r2SCAN+rVV10 predicts that the Ga2GeTe(110) surface (I-42d) has a γ_surf of 0.72 J/m².

DFT-PBEsol gives the β-Nb2N(20-21) surface (P-31m) a γ_surf of 2.93 J/m².

DFT-r2SCAN predicts that the (0001) surface of Mn3Pd5Sn2 (R-3m) has a γ_surf of 1.36 J/m².

r2SCAN+D4 predicts that the Bi2Sb2S3(0001) surface (R-3m) has a γ_surf of 0.15 J/m².

DFT-r2SCAN predicts that the Ag16Cd8Si7CS32(001) surface (Cm) (remark: may be polar) has a γ_surf of 0.46 J/m².

DFT-r2SCAN predicts that the ZrTi12Sn3O32(021) surface (C2) has a γ_surf of 1.30 J/m².

r2SCAN+rVV10 gives the (011) surface of P4O3S6 (P21/m) a γ_surf of 0.12 J/m².

r2SCAN+rVV10 predicts that the zinc blende InP(100) surface (F-43m) has a γ_surf of 1.09 J/m². In the lab, InP (F-43m) shows a surface energy of 0.86 J/m² (single crystal, (110) face, indentation bend fracture).

r2SCAN+rVV10 predicts that the Sb(N3)3(100) surface (P-1) has a γ_surf of 0.18 J/m².

r2SCAN+rVV10 gives the Y2Zr3Ge4(001) surface (Pnma) a γ_surf of 1.77 J/m².

DFT-r2SCAN predicts that the W3GaAl3Ge2(201) surface (C2) has a γ_surf of 1.92 J/m².

DFT-r2SCAN predicts that the (11-20) surface of CaLa2SnO6 (R-3) has a γ_surf of 1.03 J/m².

DFT-r2SCAN predicts that the Fe3CoAl(11-20) surface (R-3m) has a γ_surf of 2.37 J/m².

DFT-r2SCAN gives the Nb36OsSi23(001) surface (Pmm2) a γ_surf of 2.46 J/m².

DFT-r2SCAN gives the NaSrBO3(010) surface (P21/c) a γ_surf of 0.74 J/m².

r2SCAN+rVV10 predicts that the (12-32) surface of rhombohedral LaAlO3 (R-3c) has a γ_surf of 1.87 J/m².

DFT-r2SCAN predicts that the SrPbBr2F2(110) surface (P4mm) has a γ_surf of 0.42 J/m².

DFT-r2SCAN gives the (100) surface of Hf5Hg3 (I4/mcm) a γ_surf of 1.79 J/m².

DFT-r2SCAN gives the (211) surface of MgHfO3 (I4/mcm) (remark: perhaps lowered by a distortion) a γ_surf of 0.28 J/m².

DFT-r2SCAN gives the NbWB(170) surface (Cmcm) a γ_surf of 3.62 J/m².

DFT-r2SCAN predicts that the Y2Co3Si(01-15) surface (R-3m) has a γ_surf of 1.35 J/m².

DFT-r2SCAN gives the Zr4PtGa(112) surface (P4/mcc) a γ_surf of 1.85 J/m².

DFT-PBEsol predicts that the LaPdAs(20-23) surface (P63/mmc) has a γ_surf of 1.18 J/m².

DFT-r2SCAN gives the MoRhP(112) surface (Pnma) a γ_surf of 2.08 J/m².